HSE06 gives V_N near the SiO2/Al0.25Ga0.75N interface on the polar faces of Al0.25Ga0.75N (0.7 Å into the Al0.25Ga0.75N from interface 2, the N face, (000-1), of Al0.25Ga0.75N against SiO2, at a site bonded to 1 Al + 2 Ga + 1 Si) (remark: one site in one model; a metastable level; the defect moves or rebonds away from this site; includes a wider rearrangement of the stack; its rebonding leaves an atom further out short of a bond; this method missed its lab check) an E(+3/+2) − EV, with EV of Al0.25Ga0.75N of 2.09 eV, an EC − Et (+3/+2, Al0.25Ga0.75N) of 1.63 eV, an Et − Ev (+3/+2), a-SiO2 of 2.97 eV, a CTL (+3/+2) depth below the a-SiO2 CBM of 4.50 eV, an E(+2/+1) − EV, with EV of Al0.25Ga0.75N of 0.62 eV and an EC − Et (+2/+1, Al0.25Ga0.75N) of 3.10 eV.
TASK gives a •N≡Si2Ga dangling bond with an added F, near the interface of Si3N4 on polar-face Al0.25Ga0.75N (1.1 Å deep in a-Si3N4 beyond interface no. 1 (metal-polar Al0.25Ga0.75N(0001))) (remark: one site in one model; one charge is only metastable; the glass itself may hold the carrier; a lower structure may be missing; a nearby site is lower; a lower state of another sort isn't counted; the carrier is trapped on other atoms nearby; the same calculation in HSE06 missed its lab check) an E(+1/0) − EV, with EV of Al0.25Ga0.75N of 0.43 eV.
TASK predicts that an N vacancy with 2 H atoms added near the interface between Al2O3 and Al0.25Ga0.75N(0001) (interface 1 (Al2O3 on Ga-polar Al0.25Ga0.75N(0001)), 1.5 Å into the Al0.25Ga0.75N) (remark: one site in one model; a metastable level in HSE06; its depth differs with its charge; the same calculation in HSE06 missed its lab check) has an E(+3/+2) − EV, with EV of Al0.25Ga0.75N of 2.28 eV and an E(+2/+1) − EV, with EV of Al0.25Ga0.75N of 0.77 eV.